First-principles data

Cr5NiTe8 (space group P2/m) was studied in PET-OMat-S (machine-learned potential), where its lowest optical phonon at the zone centre (negative if imaginary) equals 43.71 cm⁻¹. Ga2Pt4ScMg (space group Amm2) was studied in PET-OMAD-S (machine-learned potential), where its lowest optical phonon at the zone centre (negative if imaginary) equals 61.95 cm⁻¹. SnInCuSe4 (space group Imma) was studied in MACE-MPA-0 (machine-learned potential), where its lowest optical phonon at the zone centre (negative if imaginary) equals 30.22 cm⁻¹. NiMn5Fe6 (space group Immm) was studied in MACE-MPA-0 (machine-learned potential), where its lowest optical phonon at the zone centre (negative if imaginary) equals 105.6 cm⁻¹. Within hybrid DFT (HSE06), AlTaGe (space group I4mm) is found to have a lowest optical phonon at the zone centre (negative if imaginary) of 159.2 cm⁻¹. C6H6N2O2Te (space group P-1) (external pressure of 0.5 GPa) was studied in PET-OMat-S+D3(BJ) (machine-learned potential), where its lowest optical phonon at the zone centre (negative if imaginary) equals 50.51 cm⁻¹. Within MACE-MPA-0 (machine-learned potential), Fe3As2O8 (space group P-1) is found to have a lowest optical phonon at the zone centre (negative if imaginary) of 56.31 cm⁻¹. Within DFT-PBEsol, RhNiTe (space group F-43m) is found to have a lowest optical phonon at the zone centre (negative if imaginary) of 150.6 cm⁻¹. rutile (titanium dioxide) was studied in DFT-PBEsol (remark: doubtful), where its lowest optical phonon at the zone centre (negative if imaginary) equals 83.69 cm⁻¹. Ni3Co6WTi2 (space group R3m) was studied in DFT-PBEsol, where its lowest optical phonon at the zone centre (negative if imaginary) equals 127.2 cm⁻¹. Ni2Cu4Au (space group P-1) was studied in DFT-PBEsol, where its lowest optical phonon at the zone centre (negative if imaginary) equals 118.6 cm⁻¹. Within CHGNet 0.3.0 (machine-learned potential), TaNi2LuO6 (space group R3) is found to have a lowest optical phonon at the zone centre (negative if imaginary) of 102.4 cm⁻¹. Sc3Al5 (space group Cmmm) was studied in DFT-PBEsol, where its lowest optical phonon at the zone centre (negative if imaginary) equals 91.57 cm⁻¹. Ni3Nb (space group P2_1/m) was studied in MACE-MPA-0 (machine-learned potential), where its lowest optical phonon at the zone centre (negative if imaginary) equals 97.74 cm⁻¹. In2Zr5N3 (space group R-3m) was studied in PET-OMat-S (machine-learned potential), where its lowest optical phonon at the zone centre (negative if imaginary) equals 55.28 cm⁻¹. Ag3NO4 (space group P-43m) was studied in DFT-PBEsol, where its lowest optical phonon at the zone centre (negative if imaginary) equals -30.81 cm⁻¹. Within EAM (force field), Ni4Pd3Pt (space group I4/mmm) is found to have a lowest optical phonon at the zone centre (negative if imaginary) of 95.06 cm⁻¹. Within PET-MAD-S 1.6 (machine-learned potential), Zr3ZnN2 (space group P63/mmc) is found to have a lowest optical phonon at the zone centre (negative if imaginary) of 46.95 cm⁻¹. Hg2ZnS2Se (space group I4mm) was studied in DFT-PBEsol, where its lowest optical phonon at the zone centre (negative if imaginary) equals -116.9 cm⁻¹, its reflectance at 589 nm equals 36.85 %, its refractive index at 589 nm equals 3.875, its refractive index at 193 nm equals 1.130 and its extinction coefficient at 193 nm equals 1.743. InCuPdHf (space group F-43m) was studied in DFT-PBEsol, where its lowest optical phonon at the zone centre (negative if imaginary) equals 115.8 cm⁻¹. HfTiPt10 (space group C2/m) was studied in SevenNet-l3i5 (machine-learned potential), where its lowest optical phonon at the zone centre (negative if imaginary) equals 57.36 cm⁻¹. Within DFT (r2SCAN), Sn12Cr (space group Im-3) is found to have a lowest optical phonon at the zone centre (negative if imaginary) of 37.59 cm⁻¹. Within DFT-PBEsol, NiMo2Nb (space group R-3m) is found to have a lowest optical phonon at the zone centre (negative if imaginary) of -35.70 cm⁻¹. Within PET-OMat-S (machine-learned potential), PdRhCaGe2 (space group I-4m2) is found to have a lowest optical phonon at the zone centre (negative if imaginary) of 113.8 cm⁻¹. Within MACE-MPA-0 (machine-learned potential), Fe2Ir2Pd3 (space group R3m) is found to have a lowest optical phonon at the zone centre (negative if imaginary) of 38.23 cm⁻¹. Pt3MnY2Si4 (space group P-4m2) was studied in SevenNet-0 (machine-learned potential), where its lowest optical phonon at the zone centre (negative if imaginary) equals 51.03 cm⁻¹. MnNbC (space group P-62m) was studied in PET-OMat-S (machine-learned potential), where its lowest optical phonon at the zone centre (negative if imaginary) equals 186.4 cm⁻¹. K2PdF3Cl (space group Amm2) was studied in DFT-PBEsol, where its lowest optical phonon at the zone centre (negative if imaginary) equals 69.30 cm⁻¹. Bi3Sb2Se (space group Immm) was studied in PET-OMAD-S (machine-learned potential), where its lowest optical phonon at the zone centre (negative if imaginary) equals -45.95 cm⁻¹. Within Stillinger-Weber (force field), Zn7HgS7Se (space group P3m1) is found to have a lowest optical phonon at the zone centre (negative if imaginary) of 25.79 cm⁻¹. Within SevenNet-0 (machine-learned potential), RbNa2Au3BiP (space group R3m) (remark: doubtful: it relaxed to a cell whose proportions differ from the given one's by over 8%) is found to have a lowest optical phonon at the zone centre (negative if imaginary) of 26.21 cm⁻¹. MgAuY2 (space group Fm-3m) was studied in DFT (r2SCAN), where its lowest optical phonon at the zone centre (negative if imaginary) equals 49.65 cm⁻¹.